| crystal | space group | functional | theoretical density [g/cc] | energy relative to the most stable decomposition products [meV/atom] | crystal binding energy relative to isolated atoms [eV per atom] |
|---|---|---|---|---|---|
| SrSiP2 | P4_12_12, tetragonal | r2SCAN | 3.21 | -14 | 4.16 |